formula & method & remark & thermochemical threshold energy at 0 K [eV] \\
\hline
reaction GeHFCl₂(g) + e⁻ → GeHFCl⁺(g) + Cl⁻(g) + e⁻ & r2SCAN-D4//ωB97X-D3(BJ) & not checked against measurements & 9.03 \\
gas-phase dissociative ionization e⁻ + IrCp(CO)(NMe3) → Ir(CO)(NMe3) + Cp⁺ + 2 e⁻ & r2SCAN-D4//ωB97X-D3(BJ) & not checked against measurements & 11.08 \\